* pristine Cu(111), reaction HfCp2Cl2 → Hf(C5H5)2Cl* + Cl* (HfCp2Cl2 = dichlorobis(cyclopentadienyl)hafnium) at a full inhibitor layer of butanethiol (bound by BuSH → C4H9S* + ½ H2; 6.1 per nm²), less one molecule per cell,, 1.48 nm² cell: r²SCAN+rVV10 (remark: not checked against measurements; a surface atom is drawn up, over an unknown barrier; an unconfirmed saddle; its electronic state is in doubt; the inhibitors move aside, over an unknown barrier) apparent activation energy relative to the separated reactants 1.86 eV, surface reaction barrier starting from the adsorbed state 2.50 eV, transition-state energy difference between the inhibited and uninhibited surfaces (inhibited − uninhibited, each at its best site) 2.57 eV
* methylated a-SiO2 (SiOCH model) with 2.8 Si-CH3 and 1.4 OH per nm², reaction O-[C5H10F3Si]* + Ru(EtCp)2 → O-Ru(EtCp)* + [C5H10F3Si]EtCp (Ru(EtCp)2 = bis(ethylcyclopentadienyl)ruthenium) at a full inhibitor layer of (dimethylamino)dimethyl(3,3,3-trifluoropropyl)silane (bound by SiMe2(C2H4CF3)(NMe2) + H* → SiC5H10F3* + C2H7N; 0.7 per nm²), 1.45 nm² cell: ωB97M-V//r²SCAN+rVV10 (remark: not checked against measurements; a higher saddle may lie on the way; from a constrained structure, not a true saddle; one patch of a glass that a learned potential made; the slab may have a lower form) apparent activation energy relative to the separated reactants 2.69 eV, surface reaction barrier starting from the adsorbed state 3.51 eV
* amorphous Al2O3 surface bearing 7.2 OH groups per nm², reaction Mo(C6H6)2 → Mo(C6H6)* + C6H6 at a full inhibitor layer of aniline (bound by aniline + OH* → C6H6N* + H2O; 4.5 per nm²), less one molecule per cell,, 1.11 nm² cell: HSE06-D3(BJ)//r²SCAN+rVV10 (remark: not checked against measurements; a structure isn't fully relaxed; from a constrained structure, not a true saddle; one patch of a glass that a learned potential made; the constraint may raise the top; the slab has a lower form) apparent activation energy relative to the separated reactants 4.26 eV, transition-state energy difference between the inhibited and uninhibited surfaces (inhibited − uninhibited, each at its best site) 3.45 eV
* amorphous Si3N4, surface groups: 4.3 NH2/nm² + 4.3 NH/nm², reaction [CH3O3S]* + MoCl5 → Cl* + [CH3O3S]MoCl4 at a full inhibitor layer of methanesulfonic acid (bound by MeSO3H + NH2* → CH3SO3* + NH3; 3.4 per nm²), 1.16 nm² cell: rev-vdW-DF2//r²SCAN+rVV10 (remark: not checked against measurements; its edge-sharing tetrahedra may be unusually reactive; one patch of a glass that a learned potential made; the slab has a lower form) apparent activation energy relative to the separated reactants 1.48 eV, surface reaction barrier starting from the adsorbed state 2.13 eV, ΔE, separated reactants → adsorbed products -0.28 eV, reaction energy from the separated reactants to the separated products 0.55 eV
* amorphous HfO2 surface bearing 6.7 OH groups per nm², reaction [C6H6N]* + Hf(MeCp)2Me(OMe) → Me* + [C6H6N]Hf(MeCp)2(OMe) (Hf(MeCp)2Me(OMe) = methoxo(methyl)bis(methylcyclopentadienyl)hafnium) at a full inhibitor layer of aniline (bound by aniline + OH* → C6H6N* + H2O; 4.2 per nm²), 1.19 nm² cell: rev-vdW-DF2//r²SCAN+rVV10 (remark: not checked against measurements; a higher saddle may lie on the way; from a constrained structure, not a true saddle; one patch of a glass that a learned potential made) apparent activation energy relative to the separated reactants 1.97 eV, surface reaction barrier starting from the adsorbed state 2.66 eV
* pristine Ru(0001), reaction [C4H7O]* + MoCl5 → Cl* + [C4H7O]MoCl4* at a full inhibitor layer of butanal (bound by butanal → C4H7O* + ½ H2; 3.8 per nm²), 1.57 nm² cell: rev-vdW-DF2//r²SCAN+rVV10 (remark: not checked against measurements; from a constrained structure, not a true saddle; the top may be a constrained point on the way into the layer) apparent activation energy relative to the separated reactants -0.96 eV
* TiN (100), bare, reaction HfCl4 → HfCl3* + Cl* at a full inhibitor layer of bis(dimethylamino)dimethylsilane (bound by SiMe2(NMe2)2 → SiC4H12N* + C2H6N*; 1.1 per nm²), 1.78 nm² cell: r²SCAN+rVV10 (remark: not checked against measurements) apparent activation energy relative to the separated reactants -2.35 eV, transition-state energy difference between the inhibited and uninhibited surfaces (inhibited − uninhibited, each at its best site) -0.30 eV
* bare W(110), reaction HfCp(NMe2)3 → C11H22HfN3* + H* (by C-H scission; HfCp(NMe2)3 = (cyclopentadienyl)tris(dimethylamido)hafnium) at a full inhibitor layer of benzaldehyde (bound by benzaldehyde → C7H5O* + ½ H2; 2.0 per nm²), 1.48 nm² cell: rev-vdW-DF2//r²SCAN+rVV10 (remark: not checked against measurements; an unconfirmed saddle) apparent activation energy relative to the separated reactants 0.19 eV, surface reaction barrier starting from the adsorbed state 0.99 eV, transition-state energy difference between the inhibited and uninhibited surfaces (inhibited − uninhibited, each at its best site) 2.86 eV
* Si44N62H26 model of a-SiN:H with 20% hydrogen content, reaction Si-N + H2O → Si-OH + H-N of one molecule with one Si-N bond, lowest found in a search over such bonds: r²SCAN on r²SCAN+rVV10 geometries (remark: barely checked against measurements; the glass is a bond-switching model; probably about 0.2 eV too low, to judge by coupled cluster on molecules; includes a lasting rearrangement of the glass) saddle-point energy (isolated molecule + pristine glass taken as zero) 0.14 eV
* bare Co(0001), reaction Hf(NMe2)4 → Hf(NMe2)3* + NMe2* (Hf(NMe2)4 = tetrakis(dimethylamido)hafnium) at a full inhibitor layer of (dimethylamino)trimethylsilane (bound by SiMe3(NMe2) → SiC5H14N* + ½ H2; 2.0 per nm²), less one molecule per cell,, 1.47 nm² cell: r²SCAN+rVV10 (remark: not checked against measurements; an unconfirmed saddle; the inhibitors move aside, over an unknown barrier) apparent activation energy relative to the separated reactants -1.50 eV
* amorphous TiO2 with 4.1 OH per nm², reaction O-H* + MoCl5 → O-MoCl4* + HCl at a full inhibitor layer of butanethiol (bound by BuSH + OH* → C4H9S* + H2O; 2.7 per nm²), 1.46 nm² cell: r²SCAN+rVV10 (remark: not checked against measurements; a lower path may exist; an unconfirmed saddle; one patch of a glass that a learned potential made) apparent activation energy relative to the separated reactants -0.03 eV, surface reaction barrier starting from the adsorbed state 1.59 eV, transition-state energy difference between the inhibited and uninhibited surfaces (inhibited − uninhibited, each at its best site) 0.95 eV
* pristine Mo(110), reaction Mo(cht)(CO)3 → Mo(cht)(CO)2* + CO* (Mo(cht)(CO)3 = tricarbonyl(cycloheptatriene)molybdenum) at a full inhibitor layer of butanethiol (bound by BuSH → C4H9S* + ½ H2; 5.9 per nm²), less one molecule per cell,, 1.54 nm² cell: rev-vdW-DF2//r²SCAN+rVV10 (remark: not checked against measurements; a higher saddle may lie on the way; from a constrained structure, not a true saddle; other bonds change too; the inhibitors move aside, over an unknown barrier; the top may be a constrained point on the way into the layer) apparent activation energy relative to the separated reactants 1.93 eV, transition-state energy difference between the inhibited and uninhibited surfaces (inhibited − uninhibited, each at its best site) 6.87 eV
* carbon-doped oxide (SiCOH) with one CH3 per Si (amorphous Si22C22O33H66 model), reaction Si-CH3 + H2O → Si-OH + CH4 of one molecule with one Si-CH3 bond, at one 1.83 Å bond picked for a low product, with the attacked Si bonded to 3 O and 1 C, and the leaving C to 3 H and 1 Si at angles of 108°, 111° and 113° to the bond: PBE0-D3(BJ) on r²SCAN+rVV10 geometries (remark: barely checked against measurements; the glass is a bond-switching model; probably about 0.2 eV too low, to judge by coupled cluster on molecules) saddle-point energy (isolated molecule + pristine glass taken as zero) 2.06 eV, activation energy relative to the molecule's lowest-energy state next to the bond 2.10 eV
* amorphous Ta2O5 with 4.7 OH per nm², reaction Ru(tmm)(CO)3 → Ru(tmm)(CO)2* + CO (Ru(tmm)(CO)3 = tricarbonyl(trimethylenemethane)ruthenium) at a full inhibitor layer of bis(dimethylamino)dimethylsilane (bound by SiMe2(NMe2)2 + H* → SiC4H12N* + C2H7N; 3.1 per nm²), less one molecule per cell,, 1.27 nm² cell: ωB97M-V//r²SCAN+rVV10 (remark: not checked against measurements; one patch of a glass that a learned potential made; other bonds change too; the slab has a lower form) apparent activation energy relative to the separated reactants 1.04 eV, surface reaction barrier starting from the adsorbed state 1.60 eV, transition-state energy difference between the inhibited and uninhibited surfaces (inhibited − uninhibited, each at its best site) 0.40 eV, ΔE, separated reactants → adsorbed products 0.63 eV, reaction energy from the separated reactants to the separated products 0.83 eV